Simulation summary

Within r2SCAN+SOC, AgGeSb [P6<sub>3</sub>mc] is found to have a volume of 23.5 Å³ per atom.
Within DFT (PBEsol), Mg<sub>2</sub>Cd<sub>4</sub>S<sub>3</sub>Se<sub>3</sub> [P3m1] (+1% biaxial strain parallel to (0001)) is found to have a volume of 25.9 Å³ per atom.